formula & symmetry & method & change in cohesive energy on going from DFT to diffusion QMC [eV per atom] \\
\hline
cubic cesium perchlorate & - & diffusion Monte Carlo on cohesion (with LDA's fixed nodes, against r2SCAN) & -0.14 \\
LiBO2 & I-42d & diffusion Monte Carlo on cohesion (with LDA's fixed nodes, against r2SCAN) & 0.04 \\
LiSiBO4 & I-4 & diffusion Monte Carlo on cohesion (with LDA's fixed nodes, against r2SCAN) & -0.01 \\
trigonal BaMg$_{2}$P$_{2}$ & P$\bar{3}$m1 & diffusion Monte Carlo on cohesion (with LDA's fixed nodes, against r2SCAN) & -0.13 \\
triclinic cesium hydrogen monofluorophosphate & P$\bar{1}$ & diffusion Monte Carlo on cohesion (with LDA's fixed nodes, against r2SCAN) & -0.01 \\
trigonal NaAlPH & P3m1 & diffusion Monte Carlo on cohesion (with LDA's fixed nodes, against r2SCAN) & -0.01 \\
rhombohedral KSrBr$_{3}$ & R$\bar{3}$ & diffusion Monte Carlo on cohesion (with LDA's fixed nodes, against r2SCAN+rVV10) & -0.03 \\
monoclinic KBPO$_{4}$F & Cc & diffusion Monte Carlo on cohesion (with LDA's fixed nodes, against r2SCAN) & -0.03 \\
β-silylpotassium & Pnma & diffusion Monte Carlo on cohesion (with LDA's fixed nodes, against r2SCAN+rVV10) & -0.03 \\
monoclinic TeCl & C2/m & diffusion Monte Carlo on cohesion (with LDA's fixed nodes, against r2SCAN+rVV10) & -0.22 \\
hexagonal lithium strontium phosphate & P6$_{1}$ & diffusion Monte Carlo on cohesion (with LDA's fixed nodes, against r2SCAN) & -0.05 \\
titanite-type CaAlSiO$_{4}$F & - & diffusion Monte Carlo on cohesion (with LDA's fixed nodes, against r2SCAN) & -0.02 \\
δ′-SrSiO3 & P21/c & diffusion Monte Carlo on cohesion (with LDA's fixed nodes, against r2SCAN) & -0.04 \\
BaAl2O4 & P6322 & diffusion Monte Carlo on cohesion (with LDA's fixed nodes, against r2SCAN+rVV10) & -0.14 \\
monoclinic calcium nitride & C2/m & diffusion Monte Carlo on cohesion (with LDA's fixed nodes, against r2SCAN) & -0.22 \\
rhombohedral NaSr$_{3}$SbO$_{6}$ & R$\bar{3}$c & diffusion Monte Carlo on cohesion (with LDA's fixed nodes, against r2SCAN) & 0.01 \\